{"formula": "La2O2Te", "sg": "#139", "case": "+2% equibiaxial strain in (001)", "xc": "DFT (PBE)", "strain energy per atom [meV atom⁻¹]": 8.127, "⟨σ∥⟩ (tension positive) [GPa]": 2.895}
{"formula": "emplectite BiCuS2", "case": "under biaxial strain of +3.6% in the (001) plane, other dimensions fixed", "xc": "DFT (PBE)", "remark": "doubtful", "⟨σ∥⟩ (tension positive) [GPa]": 3.326}
{"formula": "Zn2Cd2S3Se", "sg": "#6", "xc": "DFT (LDA)", "V/N [Å3/atom]": 22.0}
{"formula": "demicheleite-(Br) (BiSBr)", "case": "-1% equibiaxial strain in (010)", "xc": "PBE+D3(BJ)", "me* [m_0]": 0.38}